Crystal, Symmetry, System, Theory, Result
trigonal WPtSrO6, P312, -, r²SCAN0+SOC, calculated minimum direct band gap 4.230 eV
cubic InPd3, Pm-3m, +1.5% biaxial strain in the (111) plane, r2SCAN, volume per atom 16.2 A^3/atom